Computed values

Experiment gives unstrained Ag2S (P21/c) a band gap of 1.1 eV (approximate).
Q: What does DFT (LDA) give for Ag₂S in #225 (same cell size and shape as Na₂S)?
A: The calculated band gap is 0.00 eV.

Q: What does DFT-r2SCAN give for CoGeIrSi in #4 ([001] axis strained uniaxially by +1%)?
A: The calculated band gap is 0.00 eV.

When unstrained O3SrTi (Pm-3m) is measured, the band gap is 3.2 eV (bulk).
Q: What does GW (G0W0@PBE) give for cubic O₃SrTi in #221 ((111) in-plane biaxial strain of -3%, no out-of-plane cell relaxation)?
A: The calculated band gap is 3.42 eV.

Experimentally, unstrained PtSn (B8_1, P63/mmc) has a band gap of 0 eV (a metal, no gap).
Q: What does DFT-PBEsol give for NiAs-type PtSn in P63/mmc (+2% uniaxial strain along [1-100], other dimensions held)?
A: The calculated band gap is 0.00 eV.

Q: What does GW (G0W0@PBE) give for GeSi₇ in #115?
A: The calculated band gap is 0.99 eV.

When CuLi3O3 (phase not stated) is measured, the band gap is 0.88 eV (298 K, n-type).
Q: What does B3LYP give for CuLi₃O₃ in #136 (-3% isotropic strain within the (001) plane)?
A: The calculated band gap is 3.06 eV.

Q: What does DFT-HSE06 give for Ge₂SiSn in #25 (remark: doubtful: so small a gap may close between the k-points)?
A: The calculated band gap is 0.08 eV.

Task: estimate the r2SCAN+rVV10 result for CGe₂SnTi₂ in #156.
Answer: calculated band gap 0.00 eV

Task: estimate the rev-vdW-DF2 result for C₂Si₂SnTi in #156.
Answer: calculated band gap 0.00 eV

In the lab, unstrained OZn (zinc blende, F-43m) shows a band gap of 3.27 eV.
Task: estimate the DFT-r2SCAN result for zinc-blende OZn ((111) in-plane biaxial strain of +3%, no out-of-plane cell relaxation).
Answer: calculated band gap 1.01 eV

Q: What does PBE0@PBE give for Li₄NbO₆Sb in #5?
A: The calculated band gap is 4.33 eV.

Task: estimate the PBEsol+U result for CdO₈W₂Zn in #3 ((100) in-plane biaxial strain of +1.6%, no out-of-plane cell relaxation).
Answer: calculated band gap 2.96 eV

Q: What does DFT-HSE06 give for Ba₃O₉TiZr₂ in #123?
A: The calculated band gap is 3.21 eV.

Task: estimate the DFT-r2SCAN result for Cl₆PbRb₂ in #225.
Answer: calculated band gap 1.56 eV

Q: What does DFT-HSE06 give for In₂SSe in #38?
A: The calculated band gap is 1.40 eV.

Task: estimate the PBE0@PBE result for K2CaSiO4 in I-42m.
Answer: calculated band gap 5.83 eV

Experiment gives C (Fd-3m) a band gap of 5.3 eV (diamond, 300 K).
Q: What does DFT-HSE06 give for diamond (C)?
A: The calculated band gap is 5.32 eV.

Experimentally, unstrained BaTiO3 (perovskite, P4mm) has a band gap of 3.22 eV.
Task: estimate the GW (G0W0@LDA) result for rhombohedral BaTiO3 in R3m (+4.5% biaxial strain in the (0001) plane).
Answer: calculated band gap 4.32 eV

When unstrained In2S3 (β, I41/amd) is measured, the band gap is 2.0 eV (direct).
Task: estimate the DFT (LDA) result for In₂S₃ in #166 (+0.75% isotropic strain within the (0001) plane).
Answer: calculated band gap 0.27 eV

Q: What does PBE+D3(BJ) give for HfSe₃SnTe in #8 (+3% isotropic strain within the (100) plane)?
A: The calculated band gap is 0.00 eV.

As measured, unstrained Ag3Sb (phase not stated) has a band gap of 0 eV (metallic, no gap).
Q: What does vdW-DF2 give for Ag₃Sb in #187 (+1% isotropic strain within the (0001) plane)?
A: The calculated band gap is 0.00 eV.

Q: What does DFT-HSE06 give for CoO₄S in #63 (at 1.5 gigapascals)?
A: The calculated band gap is 4.70 eV.

Task: estimate the HSE06@PBE result for Hf3ZrO8 in P-4m2 (-1% biaxial strain in the (100) plane).
Answer: calculated band gap 6.29 eV

Q: What does DFT-r2SCAN give for CuBiF4 in R-3m (at 10 GPa)?
A: The calculated band gap is 1.19 eV.